DFT results

crystal & symmetry & theory & bulk elastic modulus [GPa] \\
\hline
Ag4Sn & R-3m & MACE-MPA-0 (machine-learned potential) & 62 \\
Sn2SeO5 & P-421c & PBEsol & 16 \\
MnFeCoNi & I-4m2 & SevenNet-l3i5 (machine-learned potential) & 202 \\
LaGe3 & P63/mmc & PET-OMat-S (machine-learned potential) & 56 \\